Simulation summary

PET-OMat-S (machine-learned potential) gives a neutral S monovacancy (site 2 of 4) in VCsP₂S₇ (C2) (relative to the pure elements, supercell of 33 atoms) a formation enthalpy of 1.00 eV.
r²SCAN predicts that BiSn₂CaSb (P2₁/m) (remark: doubtful: it includes the strain energy of another functional's geometry) has a formation energy referenced to the Cmcm phases of CaSn₂Bi₂ and CaSn₂Sb₂ of -3.254 meV atom⁻¹.
HSE gives Al₅W (P6₃22) a density of states within about 0.4 eV of the Fermi energy of 0.156 states/eV per atom.
PET-OMAD-S (machine-learned potential) predicts that the (112̄0) facet of Sc₂N (P6₃mc) (film thickness 8.0 Å) (remark: doubtful: the cells may differ in a second way, such as a distortion that only some of them made, so their differences needn't come from the stated change) has a surface energy of 1.60 J/m2.
GGA-PBEsol predicts that neutral interstitial O in Ba₆PN₂ (P1̄) (36 atoms per supercell) (remark: doubtful: it relaxed to a cell whose proportions differ from the given one's by over 8%) has a density of states within about 0.4 eV of the Fermi energy of 0.541 states/eV per atom.
GGA-PBEsol gives a Hf dopant on a Zr site in Ti₂ZrN₃ (P3̄m1) (1/8 substitution) a density of states within about 0.4 eV of the Fermi energy of 0.377 states/eV per atom.
vdW-DF-cx gives a neutral As monovacancy (next to 1 B) in Al₃B₂As₅ (Cm) (30 atoms per supercell) a net magnetic moment of the simulation cell (spin only) of 0.982 μ_B and a highest spin moment of any atom of 0.265 μ_B.
GGA-PBEsol gives HfCuGa (P-62m) a volume of 15.5 Å3/atom.
HSE predicts that Ga₄Cu₄Ca₃ (I4̄3m) has a density of states within about 0.4 eV of the Fermi energy of 0.364 states/eV per atom.
HSE predicts that lead tetragermanate (C2) has a calculated largest gap near EF of 5.332 eV and a calculated HOMO-LUMO energy gap ΔEHL of 5.332 eV.
r²SCAN gives a neutral Te antisite on the Cd site (site 1 of 4) in Zn₃Cd₄SeTe₆ (R3m) (42 atoms per supercell) a mean radial displacement of the defect's first coordination shell (positive outward) of 0.168 Å and a maximum host-atom displacement of 0.393 Å.
LAK gives a neutral O vacancy (site 3 of 5) in PbBAsO5 (P31) (24-atom cell, from the pure elements) (remark: doubtful: it includes the strain energy of another functional's geometry) a formation enthalpy of 1.81 eV.
GGA-PBEsol gives the (11-20) surface of U2PN2 (P-3m1) (7.5 Å film) a density of states within about 0.2 eV of the Fermi energy of 1.702 states/eV per atom and a spin polarisation near the Fermi level of 68.70 %.
HSE gives Zr2Pt3Si4 (Cmce) a density of states within about 0.4 eV of the Fermi energy of 0.261 states/eV per atom.
rigid-ion Morse (force field) predicts that the (100) surface of MgZn5O6 (C2/m) (12.8 Å film) has a surface energy of 1.02 J/m2.
BEEF-vdW gives MnFe3 (I4/mmm) (remark: doubtful: it includes the strain energy of another functional's geometry) an E_f of 0.11 eV per atom.
PBEsol+SOC gives IrCs₄O₄ (C2/m) a net spin moment of 0.28 μB/atom.
r²SCAN+rVV10 gives the (100) surface of TiCoGe2 (P4/nmm) (5.5 Å film) a surface energy of 2.16 J/m2.
HSE gives the (010) facet of GaTlO₂ (Ima2) (film thickness 12.0 Å) an E_vac − E_CBM of 2.23 eV.
PBEsol+D3(BJ) gives Rb₂KCs₃S₆ (Imm2) an E_f of -1.25 eV per atom.
GGA-PBEsol gives Ga₂InAu₄ (R3̄m) a volume of 20.0 Å3/atom.
optB88-vdW gives the (111) surface of PdTl2Cl6 (Fm-3m) (11.2 Å film) an E_vac − E_CBM of 6.15 eV.
BLYP predicts that SrMg3Cu (P21/m) has a density of states within about 0.4 eV of the Fermi energy of 0.537 states/eV per atom.
r²SCAN predicts that Zr substituting for Ta (next to 12 Co, 3 Ta and 1 W) in Ta2WMoCo8 (P3m1) (1 in 6) has a density of states within about 0.4 eV of the Fermi energy of 1.132 states/eV per atom, a spin polarisation near the Fermi level of -28.47 %, a net magnetic moment of the simulation cell (spin only) of 38.64 μ_B and a highest spin moment of any atom of 1.840 μ_B.